Si [Fd-3m, cubic], sheared along [1-10] on (111), cell otherwise free to relax by DFT (r2SCAN) -> shear stress (true) at 21% applied shear strain 9.56 GPa, shear stress (true) at 24.5% applied shear strain 10.1 GPa, shear stress (true) at 28% applied shear strain 10.4 GPa, shear stress (true) at 31.5% applied shear strain 10.3 GPa, shear stress (true) at 35% applied shear strain 9.76 GPa
an isolated pair of neutral Y and Zr atoms, lowest electronic state found, relative to the separate atoms by scalar-relativistic LDA (remark: not checked against measurements) -> V(r = 1.3 Å) 52.28 eV, V(r = 1.4 Å) 32.78 eV, V(r = 1.5 Å) 19.91 eV, V(r = 1.6 Å) 11.28 eV, V(r = 1.8 Å) 1.857 eV, V(r = 2 Å) -1.673 eV
α-cristobalite SiO2(101) with 4.9 single silanols per nm², reaction O-ZrCl3* + H → O-ZrCl2* + HCl (ligand's removal by a hydrogen atom; following O-H* + ZrCl4 → O-ZrCl3* + HCl; the grafted Zr is bonded to one O and one OH of the surface), 1.63 nm² cell by RPBE//r²SCAN+rVV10 (remark: not checked against measurements; no other adsorption site was searched) -> reactant adsorption energy (negative if bound) 0.04 eV
Al [Fm-3m, cubic], Nb_Al at the (111) intrinsic stacking fault by r²SCAN (VASP) (remark: this method missed its lab check; the reference site may not be converged; no larger than its uncertainty) -> change in fault energy per 1% of sites, estimated for a dilute random solid solution -8.4 mJ/m²
monoclinic HfO2, Rh_{i}, charge -1, atom: Hf with 7 O at 2.10 to 2.30 Å and 1 Rh at 2.71 Å, 2.7 Å from the defect by r²SCAN ΔSCF (remark: such values missed their lab check, which had only other elements; the frozen core may make Hf's shifts 10 to 20% too large) -> Hf 4f BE shift vs. pristine crystal -0.80 eV, initial-state term of ΔEB(Hf 4f) (defective minus perfect crystal) -0.43 eV, core-hole screening component of the hafnium 4f XPS chemical shift vs. the defect-free crystal -0.37 eV
adsorbed CH2CHCH2 on Ir(111) by rev-vdW-DF2 (remark: this method missed its lab check) -> ΔE_form (ref. CH4(g) and H2(g)) 1.60 eV
4H-SiC, vacancy-assisted diffusion of substitutional Sb on Si sites, path: the lowest for long-range travel within one plane, charge +1 by hybrid DFT (HSE06) (remark: not checked against measurements) -> migration barrier Em 6.51 eV
a free-standing (-101) film of 6 cation layers cut from monoclinic (P21/c) ZrO2, bare by one-shot HSE06 on r²SCAN+rVV10 orbitals and geometries (remark: not checked against measurements; the k-mesh can miss a band edge) -> electron affinity from the bulk CBM, averaged over both surfaces 2.19 eV
elementary step SiHCH2CHCH2* → CH2CHCH2* + SiH* on NiSi(111) with mixed Ni/Si termination by harmonic transition-state theory on rev-vdW-DF2 (remark: this method missed its lab check on barriers) -> common logarithm of the rate constant of the back reaction in s⁻¹ per site, at 300 °C and unit coverages -0.9
CoCp2 adsorbed on Ge(100)-(2×1), with one H on each dimer atom, 0.78 intact molecules per nm² by r²SCAN+rVV10 (remark: not checked against measurements; the gap nearly closes, so it's sensitive to the cell and method) -> Ead (negative values indicate attraction to the surface) -0.52 eV
intermetallic HgTl [Pm-3m, cubic], r2SCAN-relaxed structure by LAK + Boltzmann transport with a constant mean free path (remark: not checked against measurements) -> Δρ⊥/ρ0 (orbital, averaged over three axes, Bλ = 100 T·nm) 0.34 %, Δρ⊥/ρ0 (orbital, averaged over three axes, Bλ = 1000 T·nm) 12 %, orbital LMR at B × MFP = 100 T nm (mean of three axes) 0.11 %, orbital LMR at B × MFP = 1000 T nm (mean of three axes) 3.9 %
a-InGaZnO4 cooled at a rate of 3 × 10¹² K/s, O atom (bonded to 2 In and 1 Zn; 2.70 Å from the defect) at an O vacancy holding one H (charge -1; as H on metal; the missing O was bonded to 2 In and 1 Ga; nearest metals Ga at 1.7 Å, In at 1.8 Å, In at 2.2 Å, Ga at 3.3 Å and Zn at 3.5 Å) by HSE06 on r²SCAN geometries (remark: such values missed their lab check; a learned potential made the glass; it may ionize in a larger cell; metals trap two of the electrons, and in HSE06 such forms are almost never as stable as charge +1; the sign means little, as η is near 1) -> ¹⁷O quadrupolar coupling constant C_Q -3.77 MHz
hexagonal La2O3 [P-3m1, trigonal], Sr_{La}, ground-state structure at each charge state q by hybrid DFT (HSE06) (remark: not checked against measurements) -> E_f(strained) − E_f(unstrained) for q = -1 at EF = E_VBM, hydrostatic ΔV/V0 = -1.5% 22 meV, E_f(strained) − E_f(unstrained) for q = -1 at EF = E_VBM, hydrostatic ΔV/V0 = +1.5% -27 meV, formation enthalpy change of the defect in charge state -1 with -2% equibiaxial strain in the (001) plane, Fermi energy at the valence-band edge 23 meV, formation enthalpy change of the defect in charge state -1 with +2% equibiaxial strain in the (001) plane, Fermi energy at the valence-band edge -168 meV, ΔEf (q = -1, EF = E_VBM) at -1% strain under uniaxial stress along [100] -28 meV, ΔEf (q = -1, EF = E_VBM) at +1% strain under uniaxial stress along [100] -23 meV
O vacancy with added F near the amorphous Al2O3/amorphous SiO2 interface, 0.6 Å from interface 1 on the amorphous Al2O3 side by DFT (r2SCAN) (remark: one site in one model; the glass itself may hold the carrier; includes a wider rearrangement of the stack; an unsure charge correction; the same calculation in HSE06 missed its lab check) -> (+1/-1) charge transition level above the a-Al2O3 VBM 3.60 eV
layered hexagonal phase of GaN with a scandium cation fraction of 45.8%, constrained to stay flat, unstressed, disorder represented by a single Ga26Sc22N48 quasirandom cell by DFT (LDA) -> unit-cell edge length a 3.476 angstrom, cell parameter c 4.449 angstrom
amorphous phase of In-Ga-Zn-O with 3:1:2 cation stoichiometry, O atom (bonded to 1 In, 1 Ga and 2 Zn; 3.16 Å from the defect) at an O vacancy (charge +2; the missing O was bonded to 3 In and 1 Zn; nearest metals Zn at 1.9 Å, In at 1.9 Å, In at 2.6 Å, In at 2.9 Å and In at 3.0 Å) by HSE06 on r²SCAN geometries (remark: such values missed their lab check; a learned potential made the glass) -> ¹⁷O quadrupolar coupling constant C_Q -3.41 MHz
gas-phase dissociative ionization e⁻ + BCl2(dmae) → BCl(dmae)⁺ + Cl + 2 e⁻, dmae: 2-dimethylaminoethoxo by PBE0-D3(BJ)//ωB97X-D3(BJ) (remark: not checked against measurements) -> reaction threshold energy from thermochemistry at 0 K 9.40 eV
gas-phase ion-pair formation e⁻ + GaCl(OEt) → Ga(OEt)⁺ + Cl⁻ + e⁻ by r²SCAN-D4//ωB97X-D3(BJ) (remark: not checked against measurements) -> reaction threshold energy from thermochemistry at 0 K 7.60 eV
tantalum carbide Ta2C [P-3m1, trigonal], Cu_{Ta} by DFT (r2SCAN) (remark: not checked against measurements) -> E_sol(Cu), μ_Cu = E_bulk(Cu), μ_Ta = E_bulk(Ta) 3.47 eV
Ru(0001)-(2×2) with 0.25 ML of O in hcp sites, surface Ru atom (bonded to 9 Ru, and to F of the adsorbate; 1.2 Å below the adsorbate-free surface's top heavy atom) beside intact adsorbed HF, coverage = 0.99/nm2 by r²SCAN on r²SCAN+rVV10 geometries -> initial-state Bader charge of Ru (no core hole) 0.11 e, final-state Bader charge of Ru, including the core-hole charge -0.18 e
an O vacancy near the interface of amorphous Y2O3 on amorphous SiO2, 0.7 Å into the amorphous Y2O3 from interface 1, total charge +1, reaction: H in the O vacancy → the vacancy + H on a nearby anion by DFT (r2SCAN) (remark: one path at one site in one model; not checked against measurements) -> barrier for the forward reaction 2.85 eV
neutral F atom interacting with a neutral Al atom in vacuum, energy: CM frame, scattering: classical, potential: repulsive part, state: lowest found by scalar-relativistic MP2 (remark: not checked against measurements) -> σm at 100 eV 2.11 Å², σm at 300 eV 1.10 Å², σm at 1000 eV 0.454 Å², σm at 3000 eV 0.181 Å²
Bi-doped 180° (010) domain wall (Bi on the Hf site) in the polar orthorhombic Pca2_1 phase of Hf0.5Zr0.5O2, opposite sign of tetragonal distortion in the two domains, no polar-layer offset, local Pbca structure, cations layered along [001], defect of charge -1 at fractional coordinates (0, 0, 0) of the paraelectric parent, wall area 53 Å² per defect by LDA on r²SCAN+rVV10 geometries (remark: not checked against measurements; uncorrected for its images' field, which can attract the wall) -> binding energy of the defect to the domain wall, positive for attraction 0.062 eV, absolute domain-to-domain energy difference of the defect 0.001 eV
bare Cu(111), benzenethiol adsorbed, 0.88 nm² cell, gas at 10 Pa by transition-state theory on rev-vdW-DF2//r²SCAN+rVV10 (remark: this method missed its lab check on desorption) -> log10(equilibrium coverage) of the molecularly adsorbed species at 250 °C, as a fraction of sites and with reactions neglected -5.3
intermetallic ZrAl [Cmcm, orthorhombic], V_{Al} by r²SCAN + transition-state theory with r²SCAN vibrations (remark: this method missed its lab check on diffusion in compounds; a lower path may exist; uses lower magnetic states in which it wasn't relaxed) -> log10 of the defect diffusion coefficient along the b axis in cm²/s at 300 °C -42.8
complex of IrH(CO)3 with CH2CHCH2SiH2SiH3 formed when Ir(CH2CHCH2)(CO)3 and Si2H6 exchange ligands in the gas phase, in the singlet electronic state by r²SCAN-D4//ωB97X-D3(BJ) (remark: not checked against measurements) -> relative enthalpy ΔH at 298 K (isolated reactants taken as zero) -67.6 kJ mol⁻¹
reaction MoF5* + Si* → MoF4* + SiF* on Si-terminated hexagonal MoSi2(10-11) by optB88-vdW//rev-vdW-DF2 (remark: the same calculation in rev-vdW-DF2 missed its lab check; the surface itself rearranges; further bonds break past the saddle) -> ΔE‡ from the separately adsorbed reactants 0.89 eV
zero-bias junction of w-AlN(0001) with Ti-terminated TiC(111) on both sides, monodomain film of 8 cation layers, rocksalt TiC electrodes strained to the film lattice, sharp interfaces, layer index increasing along P by r²SCAN+rVV10 (remark: not checked against measurements) -> avg. cation Bader charge, cation plane no. 1 2.39 e, avg. cation Bader charge, cation plane no. 2 2.40 e, avg. cation Bader charge, cation plane no. 3 2.40 e, avg. cation Bader charge, cation plane no. 4 2.40 e, avg. cation Bader charge, cation plane no. 5 2.40 e, avg. cation Bader charge, cation plane no. 6 2.40 e
CH2CHCC adsorbed on Mo/N-terminated β-Mo2N(001) by optB88-vdW//rev-vdW-DF2 (remark: the same calculation in rev-vdW-DF2 missed its lab check; the program warned about an electronic state) -> ΔE_form (ref. CH4(g) and H2(g)) 3.74 eV
RhI(g) + e⁻ → Rh(g) + I⁻(g) by r²SCAN-D4//ωB97X-D3(BJ) (remark: not checked against measurements; a ground state's spin is unsure; an atom's spin-orbit lowering may be too small) -> reaction threshold energy from thermochemistry at 0 K -0.32 eV
Ta(NMe2)5 adsorbed on bare Mo(110), 0.89 intact molecules per nm² by rev-vdW-DF2 (remark: partly dissociated, with a bond stretched by over 18%; at best metastable, as a reacted form is lower in r2SCAN+rVV10) -> shortest bond length between an Ta atom of the adsorbate and an Mo atom of the surface 2.88 angstrom
clean C54-TiSi2(001), S atom (bonded to H and C, and to Ti of the surface) of intact adsorbed EtSH, coverage = 0.64/nm2 by r²SCAN ΔSCF on r²SCAN+rVV10 geometries (remark: its lab check passed, but had no case like this; the thin slab distorts; the surface is metastable, as it has a lower form) -> BE(S 2p3/2) relative to the Fermi edge with single-line experimental calibration 163.95 eV